Calculated properties

rutile GeO2, Ag on the Ge site, charge -1, spin 1, about D2h symmetry, nucleus: Ge with 6 O at 1.84 to 1.92 Å, 3.44 Å from the atom with the most spin, mean of 4 alike / DD-PBE0 on HSE06 geometries (remark: the isotropic part lacks core polarization) / isotropic component of the germanium-73 hyperfine tensor 0.46 MHz / ⁷³Ge dipolar hyperfine constant T (A∥ = a_iso + 2T) -0.12 MHz
one excess Sc atom in methyl-terminated silicate glass (SiCOH) having 2 methyl groups per 3 Si atoms, net charge +1, mean of the cells / r2SCAN meta-GGA (remark: not checked against measurements; the glass is a bond-switching model; charge or spin leaves the guest in some cells; an electronic state is unsure; a saddle is unconfirmed; a lower path may be missing) / migration barrier over 10 Å from the lowest-energy site 4.12 eV
β-Si3N4(10-10) with 4.5 NH2 and 4.5 NH per nm², band of the Si-N stretch of NH2 bonded to Si (3 modes per cell), 1.3 nm² cell / DFT (PBEsol) (remark: such values missed their lab check in r2SCAN+rVV10) / intensity-weighted mean harmonic frequency 847 1/cm
amorphous In-Ga-O with In:Ga = 1:5, O atom (bonded to 3 Ga; 2.77 Å from the defect) (the lower in coupling of 2 such) at an O vacancy with one H 2.9 Å away (charge -1; as H on metal; the missing O was bonded to 4 Ga; the metals nearest to the vacant site are Ga at 1.4 Å, Ga at 1.5 Å, Ga at 2.4 Å, Ga at 3.5 Å and Ga at 3.8 Å) / LAK on r²SCAN geometries (remark: such values missed their lab check; a learned potential made the glass; metals trap two of the electrons, and in HSE06 such forms are almost never as stable as charge +1) / C_Q (e²qQ/h) of ¹⁷O 4.38 MHz
HfSiO4 glass, reaction Hf-O + H2S → Hf-SH + H-O of one molecule with one Hf-O bond, one typical site with d(Hf–O) = 2.07 Å, CN(attacked Hf) = 6 O, CN(leaving O) = 1 Si + 2 Hf, angles at O = 100° and 141° to this bond / PBE0-D3(BJ) on r²SCAN+rVV10 geometries (remark: not checked against measurements; a learned potential made the glass; the search is unsure in glasses with a metal) / insertion energy of the intact molecule from the gas phase to a site beside the bond in the empty glass 1.09 eV
one-layer AgScP2Se6 sheet adopting the CuInP2S6 structure, zero polar displacement, clamped to the polar-phase cell / r2SCAN meta-GGA (remark: not checked against measurements; it has no polar well) / energy difference from the polar phase -0.03 meV per 10-atom cell
CCCHO(ads) → CHCC(ads) + O(ads) on the Rh(100) surface / non-spin-polarized r²SCAN+rVV10//rev-vdW-DF2 in VASP (remark: the same calculation in rev-vdW-DF2 missed its lab check; these minima needn't be the lowest) / forward Eb with the local minimum just ahead of the TS on the path as initial state 1.377 eV / reverse Ea from the product-side minimum next to the TS 0.879 eV
CuAu-I ordered InGaAs2 [P-4m2], vacancy of Ga next to interstitial H, In and Ga in alternate (001) planes (the real alloy is mostly random), charge -2, Cs symmetry, local vibrational mode: the 2nd highest of 3, a bend or wag of H across its bond to As / r2SCAN meta-GGA / fraction of the mode's kinetic energy localized on the defect's H atom 0.97 / vibration angle of the defect's H atom with respect to the c-axis 37 °